First-principles data

Formula & Space group & Functional & Reciprocal of the direction-averaged inverse hole effective mass [mₑ] \\
\hline
LiNbS3 & R3c & mBJ & 0.872 \\